CuMg6Ni11O18 (P1)
functional: r2SCAN+U
theoretical E_gap: 0.90 eV